Computed values

r2SCAN+rVV10 predicts that La₈Bi₃AsTe₄ in R-3m has an ε″ (interband, 0.5 eV) of 7.6, an ε″ (interband, 0.75 eV) of 3.2, an ε″ (interband, 1 eV) of 1.4, an ε″ (interband, 1.25 eV) of 0.92, an ε″ (interband, 1.5 eV) of 1.5 and an ε″ (interband, 2 eV) of 5.4.

r2SCAN+rVV10 gives LaSnSe in I4/mmm an ε″ (interband, 0.5 eV) of 5.2, an ε″ (interband, 0.75 eV) of 7.4, an ε″ (interband, 1 eV) of 6.3, an ε″ (interband, 1.25 eV) of 14, an ε″ (interband, 1.5 eV) of 5.3 and an ε″ (interband, 2 eV) of 4.2.

r2SCAN gives Ni4GaGe in Pmc21 an ε″ (interband, 0.5 eV) of 75, an ε″ (interband, 0.75 eV) of 77, an ε″ (interband, 1 eV) of 48, an ε″ (interband, 1.25 eV) of 31, an ε″ (interband, 1.5 eV) of 26 and an ε″ (interband, 2 eV) of 16.

r2SCAN+rVV10 predicts that CuSBr in P-3m1 has an ε″ (interband, 0.5 eV) of 34, an ε″ (interband, 0.75 eV) of 33, an ε″ (interband, 1 eV) of 46, an ε″ (interband, 1.25 eV) of 17, an ε″ (interband, 1.5 eV) of 5.0 and an ε″ (interband, 2 eV) of 0.84.

r2SCAN+rVV10 predicts that YCu₂Sb₂O₄S₂ in I4/mmm has an ε″ (interband, 3 eV) of 3.7 and an ε″ (interband, 5 eV) of 5.8.

r2SCAN predicts that CoNiIr in Imm2 has an ε″ (interband, 3 eV) of 18 and an ε″ (interband, 5 eV) of 5.9.

r2SCAN gives WCo₂B₄ in Immm an ε″ (interband, 3 eV) of 14 and an ε″ (interband, 5 eV) of 11.

r2SCAN gives YZnIn in Imm2 an ε″ (interband, 0.5 eV) of 31, an ε″ (interband, 0.75 eV) of 23, an ε″ (interband, 1 eV) of 37, an ε″ (interband, 1.25 eV) of 30, an ε″ (interband, 1.5 eV) of 28 and an ε″ (interband, 2 eV) of 17.

r2SCAN predicts that LaY₂Rh₂ in Cmcm has an ε″ (interband, 3 eV) of 15 and an ε″ (interband, 5 eV) of 7.0.

r2SCAN predicts that Mg₄HfAu₅ in P4/mmm has an ε″ (interband, 0.5 eV) of 114, an ε″ (interband, 0.75 eV) of 55, an ε″ (interband, 1 eV) of 33, an ε″ (interband, 1.25 eV) of 25, an ε″ (interband, 1.5 eV) of 24 and an ε″ (interband, 2 eV) of 15.

r2SCAN gives Au₅Zn₆ in Immm an ε″ (interband, 3 eV) of 9.4 and an ε″ (interband, 5 eV) of 3.8.

r2SCAN predicts that Mg₄NiGa in C2/c has an ε″ (interband, 0.5 eV) of 114, an ε″ (interband, 0.75 eV) of 82, an ε″ (interband, 1 eV) of 60, an ε″ (interband, 1.25 eV) of 40, an ε″ (interband, 1.5 eV) of 29 and an ε″ (interband, 2 eV) of 21.

r2SCAN predicts that RbTl₄F₁₂ in Im-3m has an ε″ (interband, 0.5 eV) of 0.00, an ε″ (interband, 0.75 eV) of 0.02, an ε″ (interband, 1 eV) of 0.07, an ε″ (interband, 1.25 eV) of 0.07, an ε″ (interband, 1.5 eV) of 0.05 and an ε″ (interband, 2 eV) of 0.02.

r2SCAN predicts that Y₂Rh₅ZnB₂ in P4/mbm has an ε″ (interband, 3 eV) of 14 and an ε″ (interband, 5 eV) of 10.

r2SCAN gives Ca₂CuZn in P4/mmm an ε″ (interband, 0.5 eV) of 35, an ε″ (interband, 0.75 eV) of 16, an ε″ (interband, 1 eV) of 5.9, an ε″ (interband, 1.25 eV) of 3.6, an ε″ (interband, 1.5 eV) of 4.2 and an ε″ (interband, 2 eV) of 4.6.

r2SCAN predicts that Sc₆CP₂S₃ in C2/m has an ε″ (interband, 3 eV) of 8.6 and an ε″ (interband, 5 eV) of 7.6.

r2SCAN predicts that Er₂Ni₁₂P₇ in P-6 has an ε″ (interband, 0.5 eV) of 92, an ε″ (interband, 0.75 eV) of 47, an ε″ (interband, 1 eV) of 41, an ε″ (interband, 1.25 eV) of 29, an ε″ (interband, 1.5 eV) of 20 and an ε″ (interband, 2 eV) of 14.

r2SCAN gives TmAlB₄ in Pbam an ε″ (interband, 3 eV) of 11 and an ε″ (interband, 5 eV) of 9.1.

r2SCAN predicts that MoCrRh₂ in I4/mmm has an ε″ (interband, 0.5 eV) of 101, an ε″ (interband, 0.75 eV) of 50, an ε″ (interband, 1 eV) of 52, an ε″ (interband, 1.25 eV) of 49, an ε″ (interband, 1.5 eV) of 42 and an ε″ (interband, 2 eV) of 43.

r2SCAN gives SrPtCd in Pnma an ε″ (interband, 3 eV) of 11 and an ε″ (interband, 5 eV) of 3.4.

r2SCAN gives Ta₃SiN in Cmcm an ε″ (interband, 0.5 eV) of 67, an ε″ (interband, 0.75 eV) of 59, an ε″ (interband, 1 eV) of 45, an ε″ (interband, 1.25 eV) of 38, an ε″ (interband, 1.5 eV) of 32 and an ε″ (interband, 2 eV) of 21.

r2SCAN predicts that Zr₆WIr₅ in Immm has an ε″ (interband, 3 eV) of 18 and an ε″ (interband, 5 eV) of 13.

r2SCAN predicts that KEuPd₄ in F-43m has an ε″ (interband, 3 eV) of 9.5 and an ε″ (interband, 5 eV) of 5.3.

r2SCAN gives ScHfTi in P-6m2 an ε″ (interband, 0.5 eV) of 15, an ε″ (interband, 0.75 eV) of 29, an ε″ (interband, 1 eV) of 36, an ε″ (interband, 1.25 eV) of 24, an ε″ (interband, 1.5 eV) of 19 and an ε″ (interband, 2 eV) of 26.

r2SCAN predicts that Fe₃AuN in Pm-3m has an ε″ (interband, 0.5 eV) of 46, an ε″ (interband, 0.75 eV) of 36, an ε″ (interband, 1 eV) of 34, an ε″ (interband, 1.25 eV) of 19, an ε″ (interband, 1.5 eV) of 18 and an ε″ (interband, 2 eV) of 18.

r2SCAN gives ScAsSe in I4/mmm an ε″ (interband, 0.5 eV) of 10, an ε″ (interband, 0.75 eV) of 4.8, an ε″ (interband, 1 eV) of 6.4, an ε″ (interband, 1.25 eV) of 13, an ε″ (interband, 1.5 eV) of 11 and an ε″ (interband, 2 eV) of 11.

r2SCAN predicts that CaZr₂Ir₃ in P4/mmm has an ε″ (interband, 3 eV) of 12 and an ε″ (interband, 5 eV) of 12.

r2SCAN+rVV10 predicts that Bi₃Te in Pmmn has an ε″ (interband, 3 eV) of 1.9 and an ε″ (interband, 5 eV) of 0.59.

r2SCAN predicts that YPt₁₀Bi in Pmmm has an ε″ (interband, 3 eV) of 15 and an ε″ (interband, 5 eV) of 6.2.

r2SCAN gives PtSeCl in P42/mmc an ε″ (interband, 0.5 eV) of 2.5, an ε″ (interband, 0.75 eV) of 0.68, an ε″ (interband, 1 eV) of 0.54, an ε″ (interband, 1.25 eV) of 0.38, an ε″ (interband, 1.5 eV) of 0.26 and an ε″ (interband, 2 eV) of 0.32.

r2SCAN predicts that Mn₂Pd₃In in Cmmm has an ε″ (interband, 3 eV) of 15 and an ε″ (interband, 5 eV) of 5.6.

r2SCAN gives Pd₂AuSn₄ in R-3m an ε″ (interband, 3 eV) of 11 and an ε″ (interband, 5 eV) of 5.3.